DFT results

B2 Co3 Zr1 [P6/mmm, No. 191], r2SCAN-optimized geometry by GGA-PBEsol (remark: the lattice has imaginary phonons at 295 K in one or more functionals) -> mean Fermi velocity 4.31 ×10⁵ m/s
PO4³⁻ (aq), tetrahedral shape, 2S + 1 = 1 by ωB97M-V/SMD//B3LYP-D4 with 12 explicit outer waters -> mean total intrinsic atomic orbital charge on the outer waters -1.07 e